formula & symmetry & functional & remark & formation energy [eV/atom] \\
\hline
ordered BaI0.5Br1.5 & #115 & rVV10 & - & -2.43 \\
ScRuCoIn & F-43m & rSCAN & doubtful: it includes the strain energy of another functional's geometry & -0.24 \\
MoRu4Al3 & P4/mmm & HSE06 & - & -0.77 \\
Sn2HfSiO8 & Cmmm & PBEsol & - & -2.35 \\
Z-phase TaCrN & P4/nmm & r2SCAN & - & -0.82 \\
In2Ga4PBi5 & #156 & PBEsol & - & 0.05 \\
L10 VIr & P4/mmm & LDA & - & -0.50 \\
AlAg4 & #87 & HSE06 & - & -0.05 \\